Computed values

According to G0W0@ωB97X-D3(BJ)//ωB97X-D3(BJ), gaseous RuHCl (name: chlorohydridoruthenium) (remark: not checked against measurements; a ground state's spin is unsure) has a BE of occupied level 7 (levels counted from the highest, degeneracies grouped) of 11.8 eV, a BE of occupied level 8 (levels counted from the highest, degeneracies grouped) of 12.6 eV, a BE of occupied level 9 (levels counted from the highest, degeneracies grouped) of 13.2 eV, a BE of occupied level 10 (levels counted from the highest, degeneracies grouped) of 13.4 eV, a BE of occupied level 11 (levels counted from the highest, degeneracies grouped) of 14.6 eV and a BE of occupied level 12 (levels counted from the highest, degeneracies grouped) of 24.3 eV. According to G0W0@ωB97X-D3(BJ)//ωB97X-D3(BJ), gaseous Ru(Me-amd)2 (name: bis(N,N'-dimethylacetamidinato)ruthenium) (remark: not checked against measurements) has a BE of occupied level 7 (levels counted from the highest, degeneracies grouped) of 7.7 eV, a BE of occupied level 8 (levels counted from the highest, degeneracies grouped) of 7.7 eV, a BE of occupied level 9 (levels counted from the highest, degeneracies grouped) of 8.1 eV, a BE of occupied level 10 (levels counted from the highest, degeneracies grouped) of 9.3 eV, a BE of occupied level 11 (levels counted from the highest, degeneracies grouped) of 9.4 eV and a BE of occupied level 12 (levels counted from the highest, degeneracies grouped) of 10.1 eV.